Calculated properties

Compound & System & Method & Remark & ⁷¹Ga quadrupole coupling constant (C_Q) [MHz] & Quadrupole asymmetry parameter η \\
\hline
low-density a-InGaZnO$_4$ model with ρ = 5.24 g·cm⁻³ & Ga atom (bonded to 5 O; 2.70 Å from the defect) at interstitial H (charge -1; as H on metal; nearest metals Zn at 1.6 Å, Zn at 1.7 Å, Ga at 2.7 Å, Zn at 3.1 Å and In at 3.1 Å) & DFT (r2SCAN) & such values missed their lab check; a learned potential made the glass; usually not the lowest form at this charge & 7.0 & 0.79 \\